First-principles data

Q: What does r2SCAN give for Ti substituting for Al at the unstable stacking fault for [001] slip on the (110) plane of Ru-Al compound RuAl (Pm-3m) (remark: this method probably overstates the magnetism)?
A: The m_Ti at the fault-plane nearest site is 0.06 μ_B and the m_Ti away from the fault (bulk-like site) is 0.00 μ_B.

Q: What does r2SCAN give for substitutional Ti on the Al sublattice at an anti-phase boundary on (111) in Al-Sc compound Al3Sc (Pm-3m) (fault vector 1/2[1-10])?
A: The m_Ti at the fault-plane nearest site is 1.04 μ_B and the m_Ti away from the fault (bulk-like site) is 1.29 μ_B.